Relaxed structures from a DFT study of these cases:
- Ti on Si's site with added H near the interface of Si4O5N2 on Si(001)
- Ti on Si's site near the interface of Si4O5N2 on Si(001)

They can include metastable forms and reference structures, such as a clean host or a free molecule. Learned potentials proposed many of the starting structures, and made any amorphous part.

A periodic cell (H7N22O54Si153Ti, charge -4, net moment 1 μB), relaxed in r2SCAN:
237
Lattice="11.5491 0 0 0 11.5491 0 -0.5436 -0.5228 28.8671" pbc="T T T"
O 10.91 7.294 0.158
O 0.426 11.328 0.236
O 3.304 11.313 0.285
Si 10.335 11.419 0.507
Si 9.296 3.828 0.569
O 5.152 6.023 0.586
Si 4.569 7.532 0.648
Si 4.943 11.255 0.637
Si 2.206 3.566 0.675
Si 5.195 3.283 0.843
Si 9.471 7.454 1.024
Si 2.277 7.585 1.028
Si 1.854 11.347 1.103
Si 9.563 1.776 1.797
O 5.577 8.091 1.793
Si 5.476 5.232 2.042
Si 1.791 5.521 2.033
Si 9.558 9.593 1.967
Si 5.488 1.448 2.127
Si 1.836 1.824 2.218
Si 9.378 5.505 2.224
Si 5.55 9.67 2.287
Si 1.827 9.429 2.384
Si 7.583 1.73 3.237
Si 11.354 1.846 3.397
Si 7.39 5.607 3.419
Si 11.398 5.563 3.431
Si 7.625 9.646 3.397
Si 3.653 5.56 3.508
Si 11.345 9.454 3.524
Si 3.698 1.722 3.619
Si 3.703 9.562 3.741
Si 7.469 3.645 4.736
Si 7.502 7.606 4.732
Si 7.587 -0.056 4.812
Si 11.352 7.497 4.837
Si 11.371 11.446 4.797
Si 3.69 3.68 4.917
Si 11.371 3.694 4.851
Si 3.695 7.512 4.893
Si 3.655 11.448 5.054
Si 9.398 3.687 6.144
Si 9.477 -0.112 6.196
Si 1.735 3.68 6.24
Si 5.629 3.688 6.234
Si 1.735 7.534 6.212
Si 9.405 7.528 6.165
Si 5.638 7.559 6.209
Si 5.667 11.431 6.231
Si 1.681 11.425 6.266
Si 9.413 5.599 7.527
Si 9.439 9.483 7.519
Si 1.722 1.779 7.622
Si 5.617 1.776 7.604
Si 9.444 1.794 7.567
Si 1.741 5.618 7.59
Si 5.613 5.631 7.578
Si 1.723 9.47 7.561
Si 5.614 9.491 7.569
Si 3.674 1.754 8.942
Si 7.528 5.608 8.94
Si 11.338 5.598 8.915
Si 3.66 9.503 8.915
Si 7.539 9.495 8.928
Si 11.354 9.495 8.911
Si 7.532 1.756 8.952
Si 11.349 1.769 8.961
Si 3.673 5.648 8.967
Si 11.333 7.564 10.238
Si -0.181 -0.157 10.33
Si 3.653 -0.155 10.319
Si 7.505 -0.155 10.342
Si -0.17 3.682 10.31
Si 3.672 3.679 10.287
Si 7.509 3.676 10.292
Si 3.655 7.613 10.297
Si 7.558 7.557 10.269
Si 9.434 3.641 11.629
Si 1.637 7.577 11.649
Si 5.655 7.726 11.595
Si 1.746 -0.187 11.708
Si 5.56 -0.188 11.695
Si 9.444 -0.163 11.695
Si 1.766 3.65 11.67
Si 5.585 3.69 11.655
Si 9.463 7.612 11.658
Si 9.481 5.609 12.861
Si 5.574 5.712 12.854
Si 5.543 1.75 13.029
Si 1.679 5.588 12.977
Si 1.777 1.738 13.093
Si 9.445 1.754 13.068
Si 1.85 9.481 13.106
Si 9.405 9.502 13.115
Ti 3.679 7.733 13.165
Si 5.406 9.571 13.219
Si 7.521 5.785 14.064
Si -0.238 5.434 14.286
Si 3.668 5.549 14.34
Si 7.475 1.721 14.383
Si -0.139 9.425 14.361
Si -0.177 1.688 14.453
Si 3.697 1.716 14.51
Si 7.458 9.656 14.496
H 3.672 8.59 15.067
Si 7.337 3.854 15.292
Si -0.133 7.381 15.521
Si 7.51 7.579 15.581
Si 3.828 11.246 15.705
Si -0.138 -0.259 15.831
Si -0.273 3.592 15.848
Si 3.613 3.733 15.776
Si 3.724 7.343 15.956
Si 7.605 -0.011 16.068
Si 9.068 3.858 16.76
Si 5.636 4.439 16.806
Si 9.475 7.105 16.753
Si 1.648 6.828 16.925
Si 5.797 6.779 16.936
Si 1.87 0.173 16.953
H 1.738 1.671 17.042
Si 1.687 4.355 17.058
Si 5.523 0.005 17.281
N 9.279 5.443 17.411
Si 9.688 -0.031 17.453
O 8.31 2.793 17.841
O 1.367 7.808 18.242
O 5.381 10.164 18.257
O 6.039 3.972 18.378
N 9.765 7.647 18.418
O 10.232 1.122 18.547
N 5.663 1.361 18.49
O 6.278 6.981 18.517
O 9.476 10.26 18.486
Si 6.898 2.618 18.64
O 1.984 3.727 18.573
Si 9.697 6.02 18.932
Si 1.852 -0.046 19.299
Si 9.387 8.951 19.415
O 11.121 5.449 19.471
O 3.414 8.681 19.585
Si 4.429 9.96 19.562
N 3.553 -0.092 19.673
Si 1.806 8.378 19.673
Si 4.543 1.326 19.814
Si 7.138 7.072 19.876
Si 10.873 1.325 20.028
N 1.047 1.494 19.951
Si 1.919 3.04 20.033
N 7.801 8.675 20.027
N 1.178 9.995 20.028
N 8.486 5.933 20.126
O 7.398 2.353 20.161
N 3.48 2.539 20.601
O 1.355 7.111 20.698
O 7.551 -0.291 20.839
Si 0.445 5.71 20.814
O 10.366 9.036 20.773
O 5.403 9.702 20.842
O 10.616 0.009 20.934
O 10.153 2.503 20.905
H 6.162 6.844 20.945
O 1.319 4.301 20.992
Si 7.008 9.75 21.072
Si -0.093 10.201 21.16
Si 7.037 1.198 21.258
N 5.361 1.166 21.39
Si 9.014 5.649 21.721
N 10.746 5.873 22.034
H 2.877 0.542 22.117
Si 3.864 1.623 22.087
O 8.629 4.161 22.234
Si 9.254 2.674 22.261
O 8.001 1.654 22.483
O 8.104 6.687 22.575
O 7.317 9.272 22.612
O 0.557 10.364 22.661
Si 7.232 7.817 23.317
O 5.643 7.423 23.369
O 10.178 2.459 23.567
O 3.932 2.063 23.665
H 1.271 4.756 23.717
Si 10.954 6.164 23.716
O 10.793 7.751 24.066
Si 1.012 10.888 24.148
H 7.081 4.387 24.333
N 0.858 5.466 24.307
O 3.229 8.085 24.33
O 2.516 -0.068 24.381
O 9.65 5.539 24.473
O 0.055 0.554 24.611
Si 4.712 7.513 24.69
Si 3.58 1.045 24.924
Si 10.494 1.674 24.939
N 7.833 7.754 24.922
N 0.878 9.483 25.117
N 7.11 4.958 25.166
Si 8.383 6.093 25.324
Si 10.904 8.758 25.339
O 4.916 0.273 25.417
O 4.604 6.028 25.371
O 9.79 9.921 25.423
Si 2.197 8.502 25.537
O 9.217 0.924 25.598
N 5.376 8.626 25.816
O 11.022 2.782 25.977
Si 1.347 5.547 25.964
Si 7.056 8.837 26.037
N 7.274 10.558 26.019
O 3.027 1.951 26.142
Si 5.736 5.143 26.172
O 1.812 7.078 26.208
Si 8.904 11.019 26.25
O 2.48 4.47 26.377
O 2.961 9.39 26.634
Si 5.93 -0.08 26.66
O 10.883 7.914 26.711
N 5.098 3.673 26.787
N 8.868 6.166 26.944
Si 3.404 3.29 27.025
N 0 5.258 26.999
Si 4.449 9.104 27.176
O 6.49 1.303 27.287
Si -0.389 3.614 27.356
O 6.3 6.044 27.408
Si 10.457 6.513 27.43
O 7.451 8.386 27.55
O 9.238 11.005 27.831
Si 6.075 2.752 27.943
N 5.1 10.535 27.876
Si 7.63 6.802 27.965
O 0.747 2.854 28.193
O 4.35 7.866 28.186
O 9.881 3.584 28.299
O 7.443 3.451 28.44
H 1.212 7.315 28.539
N 3.197 2.995 28.725

A periodic cell (H7N22O54Si153Ti, charge -3), relaxed in r2SCAN:
237
Lattice="11.5491 0 0 0 11.5491 0 -0.5436 -0.5228 28.8671" pbc="T T T"
O 10.908 7.289 0.161
O 0.412 11.326 0.238
O 3.3 11.308 0.279
Si 10.32 11.412 0.493
Si 9.293 3.827 0.564
O 5.144 6.014 0.571
Si 4.564 7.523 0.634
Si 4.939 11.246 0.623
Si 2.201 3.555 0.66
Si 5.198 3.273 0.831
Si 9.465 7.447 1.016
Si 2.271 7.579 1.009
Si 1.847 11.339 1.091
Si 9.555 1.771 1.789
O 5.568 8.076 1.788
Si 5.469 5.227 2.026
Si 1.785 5.515 2.011
Si 9.549 9.585 1.953
Si 5.479 1.44 2.119
Si 1.831 1.813 2.206
Si 9.371 5.5 2.216
Si 5.537 9.657 2.272
Si 1.817 9.419 2.366
Si 7.575 1.713 3.227
Si 11.349 1.84 3.385
Si 7.379 5.6 3.4
Si 11.395 5.556 3.41
Si 7.614 9.643 3.377
Si 3.643 5.552 3.489
Si 11.337 9.448 3.505
Si 3.688 1.715 3.609
Si 3.691 9.554 3.724
Si 7.462 3.634 4.706
Si 7.491 7.599 4.7
Si 7.578 -0.068 4.8
Si 11.367 3.691 4.828
Si 11.342 7.49 4.809
Si 11.359 11.44 4.778
Si 3.681 3.676 4.898
Si 3.684 7.504 4.87
Si 3.641 11.439 5.038
Si 9.391 3.686 6.108
Si 9.395 7.52 6.131
Si 1.728 3.677 6.219
Si 5.624 3.674 6.203
Si 1.722 7.528 6.184
Si 5.63 7.55 6.178
Si 1.666 11.423 6.247
Si 5.653 11.423 6.214
Si 9.466 11.435 6.181
Si 9.441 1.803 7.535
Si 5.619 5.617 7.54
Si 9.397 5.593 7.492
Si 1.698 9.464 7.531
Si 5.602 9.478 7.54
Si 9.423 9.47 7.489
Si 1.714 1.779 7.599
Si 5.612 1.771 7.581
Si 1.724 5.616 7.564
Si 3.668 1.755 8.916
Si 7.535 1.778 8.916
Si 11.34 1.782 8.932
Si 3.675 5.635 8.914
Si 7.524 5.618 8.915
Si 11.312 5.593 8.88
Si 3.637 9.487 8.872
Si 7.525 9.489 8.899
Si 11.331 9.471 8.884
Si 11.315 7.539 10.209
Si 3.642 -0.168 10.278
Si 11.34 -0.157 10.275
Si 7.519 -0.139 10.285
Si -0.179 3.688 10.292
Si 3.671 3.68 10.267
Si 7.505 3.69 10.272
Si 3.623 7.587 10.26
Si 7.513 7.561 10.251
Si 1.715 -0.169 11.641
Si 5.573 -0.12 11.625
Si 9.427 3.638 11.613
Si 5.584 3.714 11.639
Si 1.659 7.54 11.584
Si 9.434 7.594 11.612
Si 5.577 7.669 11.581
Si 9.438 -0.17 11.672
Si 1.763 3.656 11.653
Si 9.462 5.609 12.847
Si 5.51 5.729 12.867
Si 9.438 1.745 13.047
Si 5.549 1.778 13.016
Si 1.739 5.609 12.957
Si 1.742 9.442 12.972
Si 5.671 9.563 13.024
Si 1.748 1.737 13.06
Si 9.43 9.475 13.081
Si 7.497 5.767 14.061
Si -0.224 5.428 14.257
Si 3.662 5.779 14.35
Si -0.188 1.682 14.439
Si 7.477 1.718 14.377
Si -0.156 9.397 14.369
H 2.493 10.684 14.382
Si 3.673 1.865 14.459
Ti 3.656 9.427 14.524
Si 7.545 9.623 14.515
Si 7.329 3.84 15.305
Si -0.124 7.355 15.536
Si 7.498 7.544 15.605
Si 3.596 3.866 15.741
Si -0.158 -0.27 15.809
Si 3.772 -0.024 15.849
Si -0.272 3.584 15.836
Si 7.621 -0.014 16.061
Si 3.703 7.455 16.096
Si 9.071 3.851 16.764
Si 5.632 4.42 16.815
Si 9.474 7.085 16.764
Si 1.762 0.227 17.033
Si 5.781 6.75 16.989
Si 1.639 6.82 16.992
H 1.582 1.713 17.112
Si 1.67 4.353 17.079
Si 5.575 0.018 17.333
N 9.294 5.425 17.425
Si 9.696 -0.045 17.457
O 8.325 2.782 17.85
O 5.388 10.155 18.248
O 1.307 7.811 18.289
O 6.043 3.957 18.386
N 9.759 7.636 18.42
O 10.257 1.109 18.541
N 5.699 1.354 18.524
O 6.302 6.947 18.547
O 9.476 10.248 18.483
O 1.984 3.698 18.576
Si 6.921 2.621 18.666
Si 9.71 6.011 18.947
Si 1.854 -0.043 19.36
Si 9.389 8.941 19.421
O 11.142 5.458 19.48
O 3.41 8.679 19.563
Si 4.433 9.951 19.558
N 3.566 -0.093 19.664
Si 1.802 8.377 19.704
Si 4.557 1.323 19.834
Si 7.156 7.058 19.906
Si 10.873 1.32 20.038
N 1.049 1.49 19.994
N 7.806 8.668 20.035
Si 1.926 3.037 20.051
N 8.504 5.921 20.142
N 1.191 9.998 20.072
O 7.414 2.36 20.187
N 3.489 2.533 20.609
O 1.373 7.11 20.732
O 7.55 -0.295 20.839
Si 0.458 5.71 20.833
O 10.375 9.025 20.771
O 5.406 9.694 20.834
O 10.6 -0.001 20.93
O 10.147 2.501 20.899
O 1.333 4.301 21
H 6.177 6.835 20.972
Si 7.011 9.745 21.078
Si -0.103 10.199 21.181
Si 7.048 1.193 21.275
N 5.37 1.163 21.406
Si 9.026 5.639 21.739
N 10.756 5.863 22.045
H 2.894 0.532 22.121
Si 3.872 1.621 22.102
O 8.635 4.152 22.249
Si 9.262 2.666 22.268
O 8.014 1.641 22.498
O 8.114 6.685 22.579
O 7.315 9.267 22.617
O 0.532 10.374 22.682
Si 7.234 7.81 23.321
O 5.647 7.414 23.367
O 10.202 2.445 23.558
O 3.929 2.065 23.674
H 1.267 4.736 23.732
Si 10.963 6.156 23.727
O 10.8 7.743 24.072
Si 1.009 10.888 24.167
H 7.084 4.378 24.332
N 0.866 5.46 24.314
O 3.228 8.079 24.328
O 2.517 -0.073 24.38
O 9.655 5.531 24.476
O 0.064 0.555 24.645
Si 4.711 7.505 24.686
Si 3.578 1.04 24.93
Si 10.494 1.673 24.943
N 7.837 7.747 24.924
N 0.879 9.479 25.124
N 7.112 4.951 25.164
Si 8.385 6.085 25.325
Si 10.905 8.754 25.343
O 4.916 0.269 25.415
O 4.603 6.019 25.367
O 9.791 9.919 25.417
Si 2.2 8.498 25.536
O 9.209 0.923 25.587
N 5.378 8.618 25.81
O 11.002 2.793 25.974
Si 1.352 5.545 25.97
Si 7.057 8.83 26.034
N 7.273 10.551 26.011
O 3.023 1.942 26.149
Si 5.735 5.136 26.167
O 1.814 7.075 26.212
Si 8.901 11.017 26.236
O 2.483 4.466 26.384
O 2.965 9.389 26.63
Si 5.932 -0.086 26.653
O 10.879 7.914 26.718
N 5.098 3.665 26.783
N 8.869 6.158 26.946
Si 3.404 3.284 27.024
N 0.004 5.258 27.005
Si 4.452 9.098 27.167
O 6.494 1.295 27.283
Si -0.39 3.616 27.354
O 6.298 6.036 27.405
Si 10.457 6.511 27.431
O 7.449 8.381 27.549
O 9.23 11.007 27.82
Si 6.078 2.744 27.931
N 5.102 10.529 27.87
Si 7.626 6.796 27.959
O 0.745 2.84 28.179
O 4.353 7.863 28.181
O 9.89 3.586 28.312
O 7.443 3.445 28.435
H 1.207 7.314 28.522
N 3.196 2.985 28.724

A periodic cell (H7N22O54Si153Ti, charge -3), relaxed in r2SCAN:
237
Lattice="11.5491 0 0 0 11.5491 0 -0.5436 -0.5228 28.8671" pbc="T T T"
O 10.91 7.285 0.158
O 0.415 11.326 0.239
O 3.302 11.309 0.282
Si 10.323 11.41 0.494
Si 9.295 3.824 0.563
O 5.143 6.011 0.572
Si 4.565 7.521 0.635
Si 4.941 11.245 0.624
Si 2.202 3.553 0.661
Si 5.197 3.271 0.831
Si 9.468 7.444 1.014
Si 2.271 7.576 1.011
Si 1.849 11.339 1.094
Si 9.556 1.769 1.792
O 5.569 8.074 1.788
Si 5.468 5.225 2.027
Si 1.786 5.512 2.014
Si 9.551 9.582 1.953
Si 5.481 1.44 2.122
Si 1.832 1.812 2.211
Si 9.372 5.499 2.216
Si 5.539 9.655 2.272
Si 1.818 9.418 2.367
Si 7.578 1.714 3.234
Si 11.35 1.84 3.391
Si 7.381 5.597 3.403
Si 11.395 5.554 3.415
Si 7.616 9.64 3.378
Si 3.644 5.55 3.494
Si 11.338 9.447 3.506
Si 3.69 1.715 3.614
Si 3.692 9.552 3.724
Si 7.463 3.636 4.716
Si 7.492 7.599 4.704
Si 7.579 -0.072 4.803
Si 11.365 3.691 4.837
Si 11.343 7.49 4.812
Si 11.36 11.437 4.781
Si 3.682 3.676 4.905
Si 3.685 7.503 4.873
Si 3.641 11.436 5.04
Si 9.39 3.691 6.12
Si 9.397 7.523 6.135
Si 1.728 3.678 6.225
Si 5.624 3.675 6.211
Si 1.723 7.528 6.187
Si 5.63 7.55 6.182
Si 1.666 11.421 6.249
Si 5.653 11.421 6.216
Si 9.467 11.432 6.184
Si 9.434 1.799 7.539
Si 5.619 5.619 7.547
Si 9.4 5.604 7.506
Si 1.699 9.463 7.538
Si 5.604 9.477 7.546
Si 9.426 9.471 7.5
Si 1.711 1.776 7.603
Si 5.608 1.767 7.585
Si 1.724 5.619 7.571
Si 3.664 1.75 8.921
Si 7.529 1.768 8.925
Si 11.335 1.782 8.934
Si 3.675 5.635 8.922
Si 7.521 5.624 8.926
Si 11.319 5.605 8.901
Si 3.638 9.488 8.879
Si 7.525 9.486 8.907
Si 11.338 9.478 8.898
Si 11.33 7.553 10.235
Si 3.642 -0.17 10.288
Si 7.506 -0.149 10.3
Si 11.34 -0.148 10.286
Si -0.183 3.686 10.293
Si 3.67 3.676 10.266
Si 7.506 3.686 10.267
Si 3.639 7.587 10.268
Si 7.508 7.566 10.268
Si 1.758 3.649 11.646
Si 9.423 3.639 11.611
Si 5.588 3.701 11.63
Si 1.689 7.53 11.609
Si 9.437 7.6 11.622
Si 5.577 7.674 11.614
Si 1.716 -0.158 11.656
Si 9.431 -0.167 11.675
Si 5.561 -0.144 11.652
Si 9.464 5.608 12.845
Si 5.516 5.707 12.859
Si 9.431 1.748 13.047
Si 5.543 1.773 13.014
Si 1.749 5.587 12.968
Si 1.69 9.448 12.964
Si 1.753 1.745 13.073
Si 9.406 9.484 13.089
Si 5.597 9.557 13.093
Si 7.499 5.765 14.058
Si -0.225 5.428 14.255
Si 3.679 5.698 14.336
Si -0.196 1.688 14.437
Si 7.469 1.719 14.373
Si -0.181 9.403 14.373
Si 3.681 1.852 14.465
Si 7.517 9.621 14.513
Ti 3.584 9.41 14.653
Si 7.324 3.84 15.301
Si -0.126 7.356 15.531
Si 7.496 7.544 15.602
Si 3.596 3.829 15.73
Si -0.177 -0.265 15.806
Si -0.276 3.587 15.836
Si 3.761 -0.014 15.866
Si 3.715 7.401 16.011
Si 7.612 -0.014 16.055
H 3.552 9.441 16.402
Si 9.067 3.851 16.758
Si 5.621 4.416 16.807
Si 9.472 7.086 16.759
Si 1.745 0.244 17.017
Si 5.775 6.747 16.978
Si 1.656 6.823 16.966
H 1.531 1.726 17.075
Si 1.678 4.348 17.063
Si 5.579 0.003 17.334
N 9.289 5.426 17.418
Si 9.682 -0.043 17.46
O 8.321 2.779 17.84
O 1.331 7.814 18.265
O 5.404 10.152 18.261
O 6.038 3.954 18.379
N 9.759 7.636 18.416
O 10.247 1.108 18.542
N 5.687 1.353 18.503
O 6.292 6.945 18.54
O 9.467 10.246 18.481
O 1.983 3.701 18.566
Si 6.915 2.617 18.651
Si 9.705 6.01 18.94
Si 1.848 -0.045 19.343
Si 9.383 8.938 19.418
O 11.136 5.453 19.472
O 3.414 8.674 19.569
Si 4.432 9.948 19.559
N 3.56 -0.098 19.651
Si 1.805 8.375 19.689
Si 4.549 1.321 19.82
Si 7.148 7.054 19.899
Si 10.87 1.319 20.035
N 1.046 1.49 19.982
Si 1.923 3.037 20.039
N 7.801 8.663 20.032
N 8.498 5.919 20.135
N 1.187 9.995 20.054
O 7.408 2.349 20.171
N 3.485 2.53 20.598
O 1.365 7.109 20.713
O 7.549 -0.3 20.834
Si 0.454 5.708 20.823
O 10.371 9.025 20.767
O 5.402 9.694 20.84
O 10.604 -0.002 20.929
O 10.145 2.498 20.899
O 1.331 4.3 20.991
H 6.171 6.83 20.966
Si 7.008 9.741 21.077
Si -0.101 10.194 21.173
Si 7.043 1.189 21.264
N 5.365 1.159 21.39
Si 9.023 5.638 21.732
N 10.754 5.862 22.038
H 2.887 0.53 22.112
Si 3.869 1.616 22.091
O 8.631 4.152 22.243
Si 9.256 2.665 22.265
O 8.005 1.642 22.489
O 8.113 6.684 22.575
O 7.316 9.265 22.615
O 0.54 10.365 22.672
Si 7.234 7.808 23.319
O 5.646 7.412 23.366
O 10.191 2.445 23.559
O 3.931 2.058 23.665
H 1.268 4.736 23.726
Si 10.961 6.154 23.722
O 10.799 7.741 24.069
Si 1.01 10.883 24.158
H 7.082 4.376 24.331
N 0.864 5.457 24.309
O 3.229 8.076 24.327
O 2.517 -0.076 24.375
O 9.653 5.529 24.472
O 0.061 0.55 24.629
Si 4.711 7.503 24.685
Si 3.579 1.037 24.923
Si 10.493 1.668 24.939
N 7.836 7.744 24.922
N 0.879 9.476 25.12
N 7.111 4.948 25.163
Si 8.385 6.082 25.323
Si 10.905 8.751 25.34
O 4.917 0.266 25.412
O 4.604 6.018 25.367
O 9.791 9.915 25.418
Si 2.199 8.495 25.534
O 9.211 0.919 25.588
N 5.377 8.616 25.81
O 11.01 2.784 25.972
Si 1.351 5.541 25.966
Si 7.057 8.827 26.033
N 7.274 10.549 26.011
O 3.025 1.941 26.142
Si 5.735 5.134 26.167
O 1.813 7.072 26.209
Si 8.902 11.013 26.238
O 2.482 4.463 26.382
O 2.963 9.385 26.63
Si 5.931 -0.089 26.652
O 10.88 7.91 26.714
N 5.098 3.663 26.783
N 8.869 6.156 26.944
Si 3.404 3.281 27.021
N 0.003 5.253 27.001
Si 4.451 9.096 27.167
O 6.494 1.293 27.282
Si -0.39 3.61 27.351
O 6.298 6.033 27.406
Si 10.458 6.506 27.428
O 7.449 8.378 27.548
O 9.231 11.004 27.822
Si 6.078 2.742 27.932
N 5.101 10.528 27.87
Si 7.627 6.793 27.958
O 0.743 2.838 28.183
O 4.352 7.861 28.182
O 9.887 3.58 28.305
O 7.442 3.442 28.439
H 1.208 7.307 28.523
N 3.196 2.981 28.723

A periodic cell (H7N22O54Si153Ti, charge -3), relaxed in r2SCAN:
237
Lattice="11.5491 0 0 0 11.5491 0 -0.5436 -0.5228 28.8671" pbc="T T T"
O 10.909 7.29 0.155
O 0.412 11.34 0.255
O 3.303 11.317 0.294
Si 10.319 11.42 0.5
Si 9.295 3.832 0.563
O 5.147 6.022 0.58
Si 4.568 7.532 0.643
Si 4.944 11.254 0.63
Si 2.202 3.563 0.669
Si 5.197 3.281 0.834
Si 9.469 7.451 1.014
Si 2.275 7.585 1.018
Si 1.849 11.351 1.106
Si 9.562 1.782 1.799
O 5.573 8.084 1.797
Si 5.473 5.234 2.034
Si 1.791 5.522 2.026
Si 9.558 9.586 1.963
Si 5.487 1.448 2.126
Si 1.837 1.825 2.221
Si 9.377 5.508 2.22
Si 5.543 9.665 2.282
Si 1.822 9.427 2.375
Si 7.583 1.722 3.248
Si 11.354 1.848 3.398
Si 7.386 5.606 3.409
Si 11.399 5.561 3.424
Si 7.621 9.649 3.39
Si 3.651 5.557 3.503
Si 11.345 9.453 3.518
Si 3.697 1.722 3.621
Si 3.696 9.562 3.733
Si 7.47 3.647 4.726
Si 7.499 7.606 4.715
Si 7.588 -0.063 4.815
Si 11.372 3.697 4.846
Si 11.353 7.495 4.824
Si 11.374 11.445 4.789
Si 3.691 3.68 4.912
Si 3.693 7.511 4.879
Si 3.651 11.446 5.048
Si 9.397 3.688 6.134
Si 9.406 7.528 6.148
Si 9.484 -0.11 6.189
Si 1.739 3.676 6.233
Si 5.631 3.685 6.222
Si 1.735 7.529 6.199
Si 5.635 7.559 6.194
Si 5.664 11.432 6.224
Si 1.678 11.422 6.26
Si 9.41 5.603 7.518
Si 1.724 9.464 7.549
Si 9.449 9.482 7.506
Si 1.722 1.776 7.615
Si 5.618 1.775 7.597
Si 9.447 1.798 7.557
Si 1.738 5.615 7.58
Si 5.617 5.634 7.566
Si 5.616 9.488 7.557
Si 3.673 1.75 8.934
Si 7.537 1.764 8.941
Si 7.528 5.611 8.931
Si 11.335 5.601 8.903
Si 3.662 9.499 8.9
Si 7.544 9.505 8.905
Si 11.362 9.488 8.905
Si 11.348 1.771 8.95
Si 3.671 5.642 8.951
Si 7.591 7.566 10.243
Si 11.352 7.557 10.236
Si -0.18 -0.155 10.313
Si 3.658 -0.162 10.306
Si 7.522 -0.149 10.32
Si -0.181 3.686 10.295
Si 3.668 3.673 10.276
Si 7.506 3.682 10.287
Si 3.668 7.61 10.28
Si 5.669 7.65 11.54
Si 9.429 3.644 11.622
Si 1.758 3.662 11.649
Si 5.578 3.691 11.649
Si 1.742 -0.194 11.689
Si 5.579 -0.208 11.666
Si 9.452 -0.164 11.685
Si 1.652 7.576 11.661
Si 9.478 7.608 11.655
Si 9.467 5.607 12.861
Si 5.549 5.706 12.873
Si 5.567 1.733 13.006
Si 1.682 5.578 12.995
Si 1.74 1.743 13.057
Si 9.441 1.752 13.056
Si 1.828 9.48 13.09
Si 9.418 9.501 13.106
Ti 3.723 7.779 13.185
Si 5.484 9.509 13.151
Si 7.511 5.785 14.071
Si -0.248 5.436 14.287
Si -0.189 1.698 14.449
Si 7.479 1.726 14.384
Si 3.681 1.825 14.423
Si 3.616 5.624 14.416
Si -0.14 9.394 14.359
Si 7.487 9.627 14.502
H 3.903 10.28 15.189
Si 7.343 3.853 15.303
Si -0.112 7.366 15.544
Si 7.497 7.561 15.609
Si -0.189 -0.271 15.796
Si 3.628 3.767 15.789
Si 3.728 7.6 15.83
Si 3.761 0.021 15.907
Si -0.259 3.597 15.852
Si 7.624 -0.018 16.055
Si 9.082 3.856 16.764
Si 5.652 4.457 16.817
Si 9.481 7.102 16.756
Si 5.717 6.808 16.931
Si 1.748 6.861 16.889
Si 1.727 0.182 17.031
H 1.65 1.677 17.082
Si 1.697 4.38 17.075
Si 5.606 0.008 17.349
N 9.286 5.439 17.41
Si 9.686 -0.036 17.468
O 8.326 2.791 17.85
O 1.399 7.802 18.231
O 5.39 10.153 18.255
O 6.05 3.979 18.389
N 9.77 7.643 18.419
N 5.681 1.37 18.5
O 6.255 6.985 18.508
O 9.473 10.254 18.49
O 10.254 1.113 18.551
O 1.981 3.699 18.572
Si 6.918 2.635 18.655
Si 9.697 6.016 18.934
Si 1.844 -0.052 19.357
Si 9.383 8.941 19.419
O 11.118 5.438 19.472
O 3.42 8.681 19.592
Si 4.431 9.954 19.567
N 3.559 -0.091 19.651
Si 1.811 8.365 19.669
Si 4.546 1.33 19.824
Si 7.122 7.068 19.864
Si 10.872 1.317 20.046
N 1.048 1.485 19.987
Si 1.919 3.038 20.044
N 7.793 8.671 20.02
N 1.181 9.983 20.049
N 8.478 5.931 20.12
O 7.405 2.355 20.174
N 3.482 2.534 20.606
O 1.352 7.105 20.693
O 7.555 -0.291 20.835
Si 0.441 5.706 20.814
O 10.361 9.025 20.776
O 5.407 9.713 20.843
O 10.609 -0.005 20.938
O 10.147 2.496 20.91
H 6.153 6.841 20.94
O 1.32 4.299 20.994
Si 7.014 9.748 21.073
Si -0.101 10.186 21.173
Si 7.044 1.195 21.267
N 5.365 1.164 21.391
Si 9.007 5.648 21.716
N 10.741 5.871 22.03
H 2.893 0.528 22.117
Si 3.869 1.619 22.096
O 8.624 4.16 22.23
Si 9.251 2.675 22.268
O 8.002 1.649 22.494
O 8.098 6.684 22.573
O 7.322 9.271 22.611
O 0.55 10.358 22.669
Si 7.23 7.815 23.315
O 5.64 7.427 23.366
O 10.18 2.465 23.57
O 3.93 2.061 23.669
H 1.27 4.758 23.715
Si 10.951 6.163 23.713
O 10.79 7.75 24.062
Si 1.007 10.886 24.155
H 7.076 4.386 24.329
N 0.856 5.467 24.305
O 3.224 8.086 24.331
O 2.512 -0.07 24.382
O 9.649 5.537 24.471
O 0.051 0.552 24.612
Si 4.707 7.514 24.686
Si 3.575 1.042 24.928
Si 10.491 1.674 24.939
N 7.831 7.752 24.92
N 0.874 9.482 25.123
N 7.106 4.955 25.163
Si 8.38 6.09 25.32
Si 10.9 8.755 25.337
O 4.913 0.271 25.417
O 4.601 6.028 25.367
O 9.787 9.92 25.421
Si 2.194 8.501 25.539
O 9.212 0.926 25.596
N 5.374 8.625 25.814
O 11.023 2.779 25.977
Si 1.345 5.547 25.961
Si 7.054 8.835 26.033
N 7.271 10.557 26.016
O 3.023 1.947 26.148
Si 5.731 5.143 26.167
O 1.811 7.076 26.211
Si 8.9 11.019 26.242
O 2.477 4.468 26.379
O 2.959 9.389 26.637
Si 5.929 -0.08 26.656
O 10.876 7.911 26.709
N 5.094 3.672 26.785
N 8.864 6.161 26.943
Si 3.4 3.289 27.023
N -0.002 5.256 26.997
Si 4.449 9.104 27.171
O 6.49 1.303 27.286
Si -0.39 3.614 27.352
O 6.294 6.041 27.406
Si 10.454 6.51 27.425
O 7.448 8.385 27.548
O 9.231 11.006 27.827
Si 6.075 2.753 27.933
N 5.099 10.536 27.874
Si 7.625 6.8 27.958
O 0.74 2.848 28.194
O 4.354 7.872 28.19
O 9.883 3.584 28.301
O 7.438 3.453 28.446
H 1.21 7.308 28.529
N 3.195 2.992 28.727
